Computed values

HCl adsorbed on amorphous Al2O3 with 7.2 F per nm² (coverage 0.90 × 10¹⁴ cm⁻², molecular state) was studied in HSE06-D3//r²SCAN+rVV10 (remark: not checked against measurements; one small patch, and a learned potential made the glass; the surface is metastable, as it has a lower form; a bond of the surface opens), where its E_ads (negative for stable adsorption) equals -0.66 eV.

Within r²SCAN + SOC + Boltzmann transport with a constant mean free path, LuRe2 (P63/mmc) (r2SCAN structure) (remark: not checked against measurements) is found to have an orbital magnetoresistance with the field perpendicular to the current (three-axis average, field × mean free path = 100 T nm) of 1.4 %, an orbital magnetoresistance with the field perpendicular to the current (three-axis average, field × mean free path = 1000 T nm) of 38 %, an orbital magnetoresistance with field parallel to current (average of three axes, B times mean free path = 100 T nm) of 0.34 % and an orbital magnetoresistance with field parallel to current (average of three axes, B times mean free path = 1000 T nm) of 7.5 %.

the reaction CH3C(CH3)CHC(CH3)CH3* → Hdmpd* + H* on Ru(10-11) (Hdmpd: 2,4-dimethyl-1,3-pentadiene) was studied in harmonic transition-state theory on RPBE//rev-vdW-DF2, where its log10 of the forward rate constant in s⁻¹ at 200 °C equals 13.0, its log10 of the forward rate constant in s⁻¹ at 300 °C equals 13.1, its log10 of the forward rate constant in s⁻¹ at 400 °C equals 13.1 and its 300 °C reverse rate constant per site at unit coverages, log10(k/s⁻¹) equals 4.2.

Within RPBE, Sb-for-Si substitution at the β-Si3N4(0001)/Si-terminated CoSi2(111) CSL interface (one impurity atom per 0.49 nm², near-coincidence match of 4:1 surface cells, in-plane rotation 0°, misfit accommodated by straining Si3N4 -1.2% and -1.2%) (remark: the same calculation in r2SCAN missed its lab check; an idealized interface, with no sites tried inside the Si3N4; the fracture surfaces are metastable) is found to have a Rice-Wang change in work of separation per solute atom, solute on the CoSi2 fracture surface (negative if embrittling) of -2.05 eV.

Within DFT-r2SCAN, P substituting for Al at the Σ3 (112)[1-10] symmetric tilt grain boundary in L12 Al3Sc (one solute atom per 1.64 nm²) (remark: not checked against measurements; the host has moments that may be an artifact; the cut leaves faces that lie above the crystal's plain ones) is found to have a solute-induced change in the work of separation per solute atom in the Rice-Wang model, lowest-energy site on either fracture surface (negative = embrittling) of -0.64 eV, an areal change in separation energy caused by the solute, for the most favorable site on either fracture surface of -0.06 J/m² and a fracture-surface segregation energy, lowest over the sites of both surfaces, relative to substitutional solute in bulk Al3Sc (negative = attractive) of -1.87 eV.

Within DFT-HSE06, H_i in low-density a-InGaZnO4 (ρ = 5.53 g/cm³) (remark: a learned potential made the glass; probably too shallow; leaves out levels buried in the valence band) is found to have a SD over sites of the filled KS level of H, q = -1 of 0.21 eV.

Within HSE06-D3(BJ)//r²SCAN+rVV10, the reaction Hf* + F* + Ga(NMe2)3(g) → Hf(NMe2)* + GaF(NMe2)2(g) at a top Hf atom (originally bonded to already come out onto the surface, 6.3 Å from its site, and has 6 F) on fluorinated monoclinic HfO2(-111) surface at a F coverage of 18.3 nm⁻² (1.31 nm² supercell with the surface rebuilt) (remark: not checked against measurements; the surface has many rebuilt forms, and lower ones may exist; the surface is metastable, as it has a lower form) is found to have a reaction energy ΔE for taking up the ligand of 0.17 eV.

a parallel bilayer of H-MoTe2 sliding from AbA BcB to AbA CaC stacking (under a vertical pressure of 2 GPa, sites lettered from the bottom, anions in capitals) was studied in optB86b-vdW (remark: not checked against measurements; sensitive to the choice of valence shells), where its interlayer slip barrier equals 41.43 meV per unit cell, its sliding barrier per area ΔE/A equals 3.865 meV Å⁻² and its maximum lateral force per unit area during interlayer sliding equals 960 MPa.

The etch step (*O)3SiBr + HF(g) → (*O)2SiBrF + *OH (HF breaking the Si-O back bond) on α-cristobalite SiO2(101) at a single-silanol coverage of 4.9 groups/nm² (supercell cross-section 1.63 nm²) was studied in HSE06-D3(BJ)//r²SCAN+rVV10 with a ωB97M-V cluster correction (remark: r2SCAN+rVV10 missed its lab check on barriers), where its E(TS) − E(adsorbed reactants) equals 1.64 eV, its ΔE‡ measured from the separated reactants equals 1.07 eV, its backward activation energy E_a,b equals 0.32 eV and its overall energy barrier (largest rise from any state to a later one) equals 1.64 eV.

Within DFT-r2SCAN, a freestanding (001) thin film (t = 0.39 nm) of WSi2 (I4/mmm) (3 atomic layers, Si termination top and bottom, bulk-truncated d_12(Si–W) = 1.29 Å) (remark: a lower magnetic state may have been missed) is found to have a Fermi-level DOS per atom of 0.914 states/(eV atom).

Within r²SCAN+rVV10, a single Ir adatom on TiN(111), with a full layer of O in the places of the next N (remark: this method missed its lab check on barriers; the adatom is metastable, as it's lower once it enters or rearranges the surface; it may sink or react before it hops; an idealized termination) is found to have a hopping diffusion barrier E_hop along the lowest-barrier direction of 0.760 eV.

Within r²SCAN+rVV10, the removal of one surface atom as SiF(g) on Si0.5Ge0.5(100)-(2×1) with one Cl on each dimer atom, after exchanging 1.6 Cl per nm² for F (1.23 nm^2 surface supercell) (remark: not checked against measurements; an upper bound; one random arrangement of the alloy) is found to have an energy of removal at the most favourable site found, using surface ligands where any are needed of 5.62 eV.